Calculated properties

formula; space group; system; functional; result; measured
beryllium fluoride (BeF2); I-43m, no. 217; -; PBE; "density ρ 1.53 g/cc; decomposition energy (negative if stable) 4 meV/atom; cohesive energy (E_coh) 5.27 eV per atom"; "BeF2 (amorphous): density = 1.986 g/cm³ (298 K); BeF2 (cristobalite): cohesive energy = 4.94 eV per atom"
Na3Li4Cu2Cl11; P-1; -; r2SCAN; "density ρ 2.39 g/cc; cohesive energy (E_coh) 3.22 eV per atom"; -
palladium tantalum sulfide (PdTa2S6); C2/m, no. 12; -; r2SCAN+rVV10; "density ρ 6.25 g/cc; decomposition energy (negative if stable) -29 meV/atom; cohesive energy (E_coh) 5.38 eV per atom; electronic DOS g(EF) 0.07 per eV per atom"; -
Mn2Ge3O8; P4_332, no. 212; -; r2SCAN+U+rVV10; "density ρ 5.18 g/cc; decomposition energy (negative if stable) 30 meV/atom"; -
thallium indium arsenide (Tl3InAs2); P-1, no. 2; NM calculation; r2SCAN+rVV10; "density ρ 8.42 g/cc; cohesive energy (E_coh) 2.74 eV per atom; electronic DOS g(EF) 0.035 per eV per atom"; -
Lu-Sc-Pt compound LuScPt2; Fm-3m, no. 225; -; r2SCAN; "density ρ 13.51 g/cc; decomposition energy (negative if stable) 36 meV/atom; cohesive energy (E_coh) 6.24 eV per atom; electronic DOS g(EF) 0.50 per eV per atom"; -
Cs2PbO2; P-1; -; r2SCAN+rVV10; "density ρ 6.04 g/cc; decomposition energy (negative if stable) -15 meV/atom; cohesive energy (E_coh) 3.48 eV per atom"; -
PSO2F5; P1, no. 1; -; r2SCAN+D4; "density ρ 2.42 g/cc; decomposition energy (negative if stable) 20 meV/atom"; -
europium gadolinium arsenide (EuGdAs); I4/mmm, no. 139; -; r2SCAN; "density ρ 7.68 g/cc; cohesive energy (E_coh) 4.15 eV per atom; electronic DOS g(EF) 0.881 per eV per atom"; -
calcium lanthanum arsenide (Ca3LaAs3); R3c, no. 161; -; r2SCAN; "density ρ 4.33 g/cc; decomposition energy (negative if stable) 5 meV/atom; cohesive energy (E_coh) 4.19 eV per atom"; -
TiAs2S5; C2/m, no. 12; NM calculation; vdW-DF-cx; "density ρ 3.61 g/cc; electronic DOS g(EF) 0.048 per eV per atom"; -
YO(OH); Cmc2_1, no. 36; -; r2SCAN+rVV10; "density ρ 3.95 g/cc; decomposition energy (negative if stable) 59 meV/atom; cohesive energy (E_coh) 5.95 eV per atom"; -